r2SCAN+rVV10 predicts that a Pca2_1 ZrO2 (001) slab in vacuum (4 cation layers) (polar axis [001], coverage of 2 H2O per 27 Å² on each face, with 1 H⁺ per 27 Å² shifted from the positive face to the negative face) (remark: not checked against measurements) has a polar displacement ratio u_mid/u_bulk (mid-film component along u_bulk) of 107 %, an in-plane polar displacement of cations relative to anions at the film centre (magnitude) of 0.008 Å and a polar displacement Δz (cation minus anion) in the central layers of the slab, toward the positive surface of 0.309 Å. PBE0-D3(BJ)//ωB97X-D3(BJ) predicts that gaseous Rh(CO)2⁺ (singlet, cation of: dicarbonylrhodium) (remark: a ground state's spin is unsure) has a S–T gap E_triplet − E_singlet (without ZPVE) of 0.05 eV. r2SCAN+rVV10 gives imidazole adsorbed on amorphous Si3N4 with 4.3 NH2 and 4.3 NH per nm² (non-dissociative adsorption, θ = 0.86 nm⁻²) (remark: one small patch, and a learned potential made the glass; the surface is metastable, as it has a lower form) a shortest H-bond length, N-H···N, measured from the adsorbate's H to the acceptor N of 2.04 Å, a largest change in N-H bond length on adsorption of 0.021 Å and a largest change in C-N bond length on adsorption of 0.012 Å. r2SCAN+rVV10 gives wurtzite GaN with Zn on 12.5% of the cation sites and Si on 12.5% of the cation sites (stress-free, one quasi-random Ga36Zn6Si6N48 cell, single domain) a clamped-ion piezoelectric stress constant e33 of -0.84 C/m2, a piezoelectric tensor component e33, internal-displacement contribution of 1.58 C/m2 and a C33 (clamped-ion) of 476 GPa.